compound, space group, case, functional, remark, result
amorphous Nb2O5, -, "reaction Nb-O + NH3 → Nb-NH2 + H-O of one molecule with one Nb-O bond, at one 3.39 Å bond picked for a low transition state, with the attacked Nb bonded to 5 O, and the leaving O to 2 Nb at angles of 113° and 134° to the bond", r²SCAN+rVV10, this method missed its lab check on reaction energies; a learned potential made the glass; other bonds change too; the search is unsure in glasses with a metal; the attacked bond doesn't fully break; counted from a lower form of the glass, "ΔG_r (T = 25 °C, p_i = 1 bar for every gas) 0.01 eV; ΔG_r (T = 400 °C, p_i = 1 bar for every gas) 0.64 eV; ΔG_r (T = 900 °C, p_i = 1 bar for every gas) 1.44 eV"
bare (10-10) facet of hexagonal wurtzite ZnO, -, "Ge atom (in GeH3; bonded to 3 H, and to O of the surface) of reacted GeH4 (split into GeH3 (on O) and H (on Zn)), areal coverage of 0.75 per square nanometer", r²SCAN+rVV10, other products may be lower, d_min(Ge–H) 1.51 angstrom; max. Ge-H bond distance 1.59 angstrom; Ge–O bond length to the surface 1.80 angstrom; height relative to the topmost heavy atom of the surface before adsorption 1.7 angstrom
metal-ferroelectric-metal stack of (111)-oriented Pca2_1 Hf0.5Zr0.5O2 and Rh(111) electrodes at zero bias, -, "6 cation planes thick, ordered alloy, fcc Rh strained to fit the film, abrupt single-domain model, polarization counted from cubic fluorite, with 1/2 H added for each outermost cation at its top interface, polarized toward the top interface, at the interface that the polarization points away from", r²SCAN+rVV10, not checked against measurements, "areal density of contacts between oxygen in the film and rhodium in the electrode 11.0 per nm²; shortest O(film)–Rh(electrode) distance 1.97 angstrom; average O–Rh contact length (O in the film, Rh in the electrode) 2.18 angstrom; areal density of contacts between zirconium in the film and rhodium in the electrode 17.7 per nm²; shortest Zr(film)–Rh(electrode) distance 2.91 angstrom; average Zr–Rh contact length (Zr in the film, Rh in the electrode) 3.45 angstrom"
"hydroxylated α-Al2O3(0001), with 15.3 bridging OH per nm²", -, "band of the antisymmetric deformation of CH3 bonded to C (mixed with the scissor of CH2 bonded to two C; 2 modes per cell) at the reacting site after the step O-H* + Si(nPr)Cl3 → O-Si(nPr)Cl2* + HCl, 1.4 nm² cell", r²SCAN+rVV10, the product may have lower forms, contrib. of named motion to band 72 %
o-HfO2, Pca2_1, "Zr-C pair (Zr_Hf–C_O), charge -1, spin 1/2, on the O site with 4 Hf at a mean 2.18 Å, about C1 symmetry, nucleus: Hf with 7 O at 2.04 to 2.25 Å, 4.22 Å from the atom with the most spin", HSE06, this charge is never the stable one; the electron may be partly the host's own; the isotropic part lacks core polarization, ¹⁷⁷Hf A-tensor eigenvalue of smallest magnitude 8.77 MHz; principal component of A(¹⁷⁷Hf) with the second-largest magnitude 9.30 MHz; largest-magnitude principal value of the ¹⁷⁷Hf hyperfine tensor 10.8 MHz
Ti, P6_3/mmc, "free-standing [0001] NW (diameter 1.07 nm), periodic cell containing 24 atoms", RPBE on rescaled r²SCAN geometries, this method missed its lab check on elements' work functions, work function 3.24 eV
gaseous RhCp(CO)(PF3), -, name: carbonyl(cyclopentadienyl)(trifluorophosphine)rhodium, binary-encounter-Bethe (BEB) theory on G0W0 levels//ωB97X-D3(BJ), not checked against measurements, maximum total electron-impact ionization cross section 26.8 Å²; peak position of the electron-impact ionization cross section 84 eV
adsorbed CH3N(CH3)CH2CH on Co/Si-terminated CoSi2(110), -, -, rev-vdW-DF2, -, "q_ads (Bader) -1.13 e; adsorbate-induced work function change, one adsorbate per 1.21 nm² -0.92 eV; highest unscaled harmonic adsorbate frequency ω_max 3038 cm⁻¹"
"O_i near the SiO2/Si0.75Ge0.25(110) interface, Si0.75Ge0.25 coherently strained to Si", -, "1.8 Å into the Si0.75Ge0.25 from interface 1, bonded to 2 Si at charge 0, bonded to 2 Si at charge -2, Fermi level at the VBM of Si0.75Ge0.25, against O2 molecules", HSE06, one site in one model; not checked against measurements, "ΔE_f, charge state 0 -3.01 eV; ΔE_f, charge state -1 -0.47 eV; ΔE_f, charge state -2 0.77 eV"
dissociation of adsorbed N2H4 into 2 adsorbed NH2 on Ir(211) with 1.8 preadsorbed CH2CHCH2 per nm², -, A = 1.09 nm², optB88-vdW//rev-vdW-DF2, the same calculation in rev-vdW-DF2 missed its lab check on clean surfaces' barriers; any barrier to entering the layer is left out, E_TS relative to the gas-phase reactant -1.34 eV
reaction 5 Al(CH3CH(CH2)CH3)3(g) + Ni(tmeda)Cl2(g) → NiAl3(s) + 2 AlCl(g) + 11 CH3C(CH2)CH3(g) + 6 CH3CCH(g) + C2H2(g) + 2 HCN(g) + 35/2 H2(g), -, tmeda: tetramethylethylenediamine, RPBE//rev-vdW-DF2, "this method missed its lab check, putting depositions too far uphill", "reaction energy without zero-point or thermal corrections 25.18 eV; reaction free energy ΔG(T = 200 °C, p_i = 1 bar for each gas) -3.33 eV; reaction free energy ΔG(T = 300 °C, p_i = 1 bar for each gas) -8.24 eV; reaction free energy ΔG(T = 400 °C, p_i = 1 bar for each gas) -13.17 eV"
AlCl3* → AlCl2* + Cl* on Al/Sc-terminated Al3Sc(111) with 2.5 Me-amd per nm², -, "2.03 nm² cell, Me-amd: N,N'-dimethylacetamidinate", r²SCAN+rVV10//rev-vdW-DF2, "the same calculation in rev-vdW-DF2 missed its lab check on clean surfaces' barriers; the saddle has no imaginary mode on a rigid slab; the layer rearranges into a higher form than its reference, and a lower one may exist", E_TS relative to the gas-phase reactant -1.37 eV